Computed values

* AgMo in Cmmm, +1% [001] uniaxial strain: LDA (remark: doubtful) mean magnitude of the group velocity on the Fermi surface 4.986 10⁵ m/s
* Al2CuNi in P-6m2, using the AgCuAl2 cell parameters: PBEsol (remark: doubtful) mean magnitude of the group velocity on the Fermi surface 5.623 10⁵ m/s
* C2Y in P6/mmm, using the YB2 cell parameters: PW91 (remark: doubtful) mean magnitude of the group velocity on the Fermi surface 6.648 10⁵ m/s
* HfTaReZn in F-43m: PBE mean magnitude of the group velocity on the Fermi surface 2.983 10⁵ m/s
* CPbSiSn in Pmm2, using the GeSiCSn cell parameters: rev-vdW-DF2 (remark: doubtful) mean magnitude of the group velocity on the Fermi surface 9.077 10⁵ m/s
* 2H-Au: PBE mean magnitude of the group velocity on the Fermi surface 12.45 10⁵ m/s, polycrystalline shear modulus in the Voigt-Reuss-Hill approximation 23.05 GPa, aggregate Young's modulus Y (VRH) 65.49 GPa, C11 175.0 GPa, C12 132.3 GPa, C13 110.9 GPa [lab value: Au (Fm-3m): Young's modulus = 78 GPa (isotropic); Au (fcc, Fm-3m): shear modulus = 28 GPa (polycrystal)]
* AsNbPTa in Imm2: vdW-DF mean magnitude of the group velocity on the Fermi surface 3.302 10⁵ m/s
* HfN in P63/mmc: r2SCAN (remark: doubtful) mean magnitude of the group velocity on the Fermi surface 4.987 10⁵ m/s
* LiBi in P4/mmm, at 2 GPa: PBEsol mean magnitude of the group velocity on the Fermi surface 14.45 10⁵ m/s
* InNPTl in R3m, pressurized to 1.5 GPa: LDA (remark: doubtful) mean magnitude of the group velocity on the Fermi surface 4.167 10⁵ m/s
* L12 Fe3Pd: r2SCAN (remark: doubtful) mean magnitude of the group velocity on the Fermi surface 2.932 10⁵ m/s
* HgSnN2 in P-6m2: LAK mean magnitude of the group velocity on the Fermi surface 3.405 10⁵ m/s
* AgVP2 in R-3m: vdW-DF-C09 mean magnitude of the group velocity on the Fermi surface 3.221 10⁵ m/s
* NZr in P63/mmc, -0.5% [0001] uniaxial strain: LDA (remark: doubtful) mean magnitude of the group velocity on the Fermi surface 4.752 10⁵ m/s
* BrClCuIn in Amm2: rev-vdW-DF2 mean magnitude of the group velocity on the Fermi surface 2.772 10⁵ m/s
* GeSiTi2 in P-6m2, -2% isotropic strain within the (11-20) plane: LDA mean magnitude of the group velocity on the Fermi surface 3.158 10⁵ m/s, total energy per atom referenced to zero strain 5.568 meV per atom, mean in-plane stress (negative in compression) -2.482 GPa